formula & symmetry & functional & shortest distance from Se to its first shell of neighbours [Å] & longest distance from Se to its first shell of neighbours [Å] \\
\hline
HfZrTi2S4Se4 & C2/m & r2SCAN+D3(BJ) & 2.565 & 2.659 \\